| Compound | Symmetry | Method | c33 [GPa] | c44 [GPa] | Poisson's ratio νH in the Hill approximation |
|---|---|---|---|---|---|
| TaBaS3 | #194 | r²SCAN | 165.1 | 0.71 | 0.395 |